Calculations on polar orthorhombic (Pca21) Hf0.5Zr0.5O2 with Ca on 6.25% of the cation sites and compensating vacancies on 3.12% of the O sites ((001) film at -2% biaxial strain, one quasi-random Hf15Zr15Ca2O62 cell, single domain, axis 1 the long one and 3 along the polarization as counted from fluorite) with r²SCAN+rVV10 (remark: not checked against measurements) yield an elastic constant C11 of 402 GPa, an elastic constant C22 of 374 GPa, an elastic constant C33 of 407 GPa, an elastic constant C23 of 146 GPa, an elastic constant C13 of 142 GPa and an elastic constant C12 of 196 GPa.
Calculations on gas-phase MoF₂Cl₂ fragmenting into MoF₂Cl and atomic chlorine with B2GP-PLYP-D3(BJ)//ωB97X-D3(BJ) (remark: not checked against measurements) yield a bond dissociation energy at 0 K of 3.36 eV.
With r²SCAN+rVV10, we obtain for the reaction O-H* + O-Hf(C5H5)(NMe2)2* → (O)2Hf(C5H5)(NMe2)* + HNMe2 (later ligand exchange; following O-H* + HfCp(NMe2)3 → O-Hf(C5H5)(NMe2)2* + HNMe2; the grafted Hf is bonded to two O and one OH of the surface) on monoclinic ZrO₂(001) with a bridging hydroxyl coverage of 7.5 OH/nm² (1.07 nm² cell) a zero-point correction to the activation barrier of -0.11 eV and a zero-point correction to the reaction energy (to the separated products) of -0.03 eV.
With PBE0-D3(BJ)//ωB97X-D3(BJ), we obtain for the gas-phase ion-pair formation e⁻ + Fe(chd)(CO)2 → Fe(CO)2⁻ + chd⁺ + e⁻ (chd: 1,3-cyclohexadiene) (remark: not checked against measurements; the double hybrid and the other functionals disagree; a ground state's spin is unsure) a thermochemical threshold energy at 0 K of 8.57 eV.
Calculations on an In atom (bonded to 4 O and 1 H; to 5 O without the defect; 1.94 Å from the defect) at an O vacancy holding two H (charge 0; as two H on metals; the missing O was bonded to 4 In; nearest metals In at 2.2 Å, In at 2.2 Å, In at 2.2 Å, In at 2.3 Å and In at 3.7 Å) in amorphous oxide with a metal composition of In:Ga:Zn = 4:1:1 with HSE06 on r²SCAN geometries (remark: such values missed their lab check, which had only other elements; a learned potential made the glass; includes a lasting rearrangement of the glass) yield a quadrupole coupling C_Q of ¹¹⁵In of 279 MHz.
Calculations on a Ga atom (bonded to 4 O; 3.33 Å from the defect) at an O vacancy holding two H (charge +2; as one H on metal and a hydroxyl; the missing O was bonded to 1 In, 1 Ga and 1 Zn; nearest metals Ga at 1.8 Å, In at 2.1 Å, Zn at 2.6 Å, Ga at 3.1 Å and Zn at 3.8 Å) in amorphous InGaZnO4 of low density (4.75 g/cm³) with r2SCAN (remark: not checked against measurements; a learned potential made the glass; without the cell's charged background, about 0.2 eV higher per unit of positive charge; with the core hole its sign may differ) yield an initial-state Ga 1s binding-energy shift (relative to its element's mean in the defect-free film) of -0.20 eV and an initial-state Ga 1s binding-energy shift (relative to the same atom without the defect) of 0.06 eV.
Calculations on a neutral In atom on Ga's site in clean GaN(0001)-2×2 with Ga adatoms, strained by −3.0% in its plane (0.99 nm² cell) with RPBE//r²SCAN+rVV10 (remark: r2SCAN+rVV10 missed its lab check) yield a segregation energy from the fifth atomic layer to an adatom's place (negative if favourable) of -1.83 eV, a segregation energy from the fifth atomic layer to the top atomic layer (a site that bears an adatom) (negative if favourable) of -0.94 eV, a segregation energy from the fifth atomic layer to the top atomic layer (a threefold site) (negative if favourable) of -0.79 eV and a segregation energy from the fifth atomic layer to the third atomic layer (negative if favourable) of -0.07 eV.
Calculations on interstitial H near the Si(001)/Si₄O₅N₂ interface (0.4 Å into the Si from interface 2, bonded to 1 Si at charge +1, bonded to 1 Si at charge -1) with r2SCAN (remark: one site in one model; the same calculation in HSE06 missed its lab check) yield a transition level above valence band of Si (+1/0) of 0.49 eV.
Calculations on a native Si interstitial in 4H-SiC (4H polytype, charge -1, spin 1/2, about C1 symmetry, nucleus: C with 4 Si at 1.79 to 1.94 Å, 1.85 Å from the atom with the most spin) with r²SCAN on HSE06 geometries (remark: this charge is never the stable one; in a test radical the isotropic part was over 25% off the all-electron value) yield an isotropic ¹³C hyperfine coupling a of 21.8 MHz and an axial ¹³C hyperfine coupling b (A∥ = a + 2b) of 3.86 MHz.
With r2SCAN, we obtain for a F interstitial defect complexed with an Al atom occupying a Ga lattice site in wurtzite GaN (P6₃mc, no. 186) (in its lowest form at each charge) (remark: not checked against measurements) a transition level above valence band (+1/-1) of 0.09 eV, a pressure coefficient of the transition level's height above the valence band (+1/-1) of -11 meV/GPa and a pressure coefficient of the transition level's depth below the conduction band (+1/-1) of 46 meV/GPa.
Calculations on RuCpEt(CO)2 adsorbed on bare RuO2(110) (coverage 0.85 per nm², intact) with r²SCAN+rVV10 (remark: this method missed its lab check; the slab's magnetism is unchecked; the slab's magnetism is probably much exaggerated) yield an adsorption energy (negative if bound) of -1.95 eV.
With HSE06+rVV10 on r²SCAN+rVV10 geometries, we obtain for Sn adatom on a free-standing 1H-MoS₂ monolayer with two neighbouring V_S2 column vacancies, top and bottom S missing in each (where it lands, in a periodic sheet of 77 atoms) a highest filled level relative to the vacuum (on the atom's side) of -6.11 eV and a lowest empty level relative to the vacuum (on the atom's side) of -5.04 eV.